First-principles data

r2SCAN+D3(BJ) gives TiPtSe4 [P2/m, monoclinic] (at 1.5 GPa) a volume of 21.1 Å³/atom. PBEsol gives Co5PdAl6 [Cmmm, orthorhombic] a volume of 11.8 Å³/atom. optPBE-vdW predicts that PtNiCuAl [Pmmm, orthorhombic] has a volume of 13.1 Å³/atom. PBEsol gives Li2MnSnSe4 [I-4] a volume of 24.8 Å³/atom.